[r2SCAN] rhombohedral barium bismuthate [R-3], biaxially strained by +2.25% in the (11-20) plane, cell otherwise fixed (remark: doubtful: two programs disagree under PBEsol): shortest Ba nearest-neighbour distance = 2.767 Å, first-shell Ba bond distance (max.) = 2.861 Å